Calculated properties

We ran r2SCAN+rVV10 on RbNa5Bi2 (Immm) and found that its net spin moment is 0.00 μB/atom.